Simulation summary

At the DFT (r2SCAN) level, a (20-1) slab of monoclinic ScZr4Co2Ni3Sn5 (space group #5) shows a surface energy of 1.80 J/m².